Formula, Symmetry, Method, Result
MoVAs2, #26, r2SCAN meta-GGA, "electrons per atom (filled shells, As 4p) 3.6; band centre from the Fermi level (filled shells, As 4p) -4.04 eV"
RuMoV2, #225, r2SCAN meta-GGA, "electrons per atom (filled shells, V 3d) 3.8; band centre from the Fermi level (filled shells, V 3d) -2.48 eV; electrons per atom (filled shells, Mo 4d) 5.4; band centre from the Fermi level (filled shells, Mo 4d) -2.65 eV; electrons per atom (filled shells, Ru 4d) 7.2; band centre from the Fermi level (filled shells, Ru 4d) -3.43 eV"
In5Ag3Ca2, #36, r2SCAN meta-GGA, "electrons per atom (filled shells, Ag 4d) 9.8; band centre from the Fermi level (filled shells, Ag 4d) -5.31 eV; electrons per atom (filled shells, In 5s) 1.3; band centre from the Fermi level (filled shells, In 5s) -5.46 eV; electrons per atom (filled shells, In 5p) 2.4; band centre from the Fermi level (filled shells, In 5p) -2.63 eV"
AgNaKCl3, #11, r²SCAN+rVV10, "electrons per atom (filled shells, K 3p) 6.0; band centre from the valence band top (filled shells, K 3p) -11.84 eV; electrons per atom (filled shells, Ag 4d) 9.9; band centre from the valence band top (filled shells, Ag 4d) -2.02 eV; electrons per atom (filled shells, Cl 3p) 5.7; band centre from the valence band top (filled shells, Cl 3p) -1.76 eV"